At the CCSD(T)//ωB97X-D3(BJ) level, gas-phase WOBr fragmenting into WO and atomic bromine (remark: not checked against measurements; some of this molecule's thresholds have a large triples correction; a ground state's spin is unsure) shows a ΔE_diss(0 K) of 3.72 eV.
At the ωB97M-V//ωB97X-D3(BJ) level, the gas-phase dissociation Pt(CO)2(SMe2) → Pt(CO)(SMe2) + CO (remark: not checked against measurements) shows a ΔE_diss(0 K) of 0.83 eV.
According to r²SCAN-D4//ωB97X-D3(BJ), the splitting of LaF(g) into atomic lanthanum and atomic fluorine (remark: not checked against measurements; includes a large, rough spin-orbit shift; an atom's spin-orbit lowering may be too small) has a ΔE_diss(0 K) of 6.61 eV.
According to r²SCAN-D4//ωB97X-D3(BJ), the gas-phase dissociation Zr(vinyl)Cl3 → Zr(vinyl)Cl2 + Cl (remark: not checked against measurements) has a ΔE_diss(0 K) of 4.93 eV.
According to PBE0-D3(BJ)//ωB97X-D3(BJ), the gas-phase dissociation InEtCl2 → InCl2 + C2H5 (remark: not checked against measurements) has a ΔE_diss(0 K) of 2.36 eV.
At the ωB97M-V//ωB97X-D3(BJ) level, the removal of CF₃ from gaseous CF₃SO₃H to leave SO₂(OH) (parent molecule: trifluoromethanesulfonic acid) (remark: not checked against measurements) shows a ΔE_diss(0 K) of 2.94 eV.
At the B2GP-PLYP-D3(BJ)//ωB97X-D3(BJ) level, the gas-phase dissociation ZrEt → Zr + C2H5 (remark: not checked against measurements; a ground state's spin is unsure; an atom's spin-orbit lowering may be too small) shows a ΔE_diss(0 K) of 2.30 eV.
According to ωB97M-V//ωB97X-D3(BJ), gas-phase TiHF fragmenting into TiH and atomic fluorine (remark: not checked against measurements) has a ΔE_diss(0 K) of 6.33 eV.